DFT results

DFT-r2SCAN predicts that BaN$_{2}$OU (No. 123) has a conduction-band effective mass of 14.00 m0. r2SCAN+rVV10 gives HgI$_{2}$Pb (No. 160) a conduction-band effective mass of 0.33 m0. r2SCAN+rVV10 gives BrCl$_{3}$MgRb$_{2}$ (No. 71) a conduction-band effective mass of 0.40 m0. r2SCAN+rVV10 predicts that AgCl$_{6}$NaNp (No. 163) has a conduction-band effective mass of 26.00 m0.